tetragonal VHfCu2O4 (space group P4/mmm) (under 16 GPa) was studied in PBEsol, where its magnetic moment per atom equals 0.28 μ_B/atom. orthorhombic HfErC4 (space group Pmmm) (+1.5% biaxial (010) strain at constant perpendicular cell length) was studied in PBEsol, where its magnetic moment per atom equals 0.39 μ_B/atom. rhombohedral Au5VY3 (space group R-3) was studied in PBE, where its magnetic moment per atom equals 0.29 μ_B/atom. Within PW91, trigonal NiCo2Pt (space group P3m1) is found to have a magnetic moment per atom of 1.14 μ_B/atom. Within PBE+D3(BJ), CrVS4 (space group P2/m) (-4.5% biaxial strain in the (001) plane) is found to have a magnetic moment per atom of 0.00 μ_B/atom. tetragonal FeGaBa2O4F2 (space group I4/mmm) was studied in LDA, where its magnetic moment per atom equals 0.43 μ_B/atom. Y2CrCoO6 (space group P-6m2) was studied in PBEsol, where its magnetic moment per atom equals 0.46 μ_B/atom. orthorhombic AuNi2Ir (space group Pmmm) was studied in PBE (remark: doubtful), where its magnetic moment per atom equals 0.23 μ_B/atom.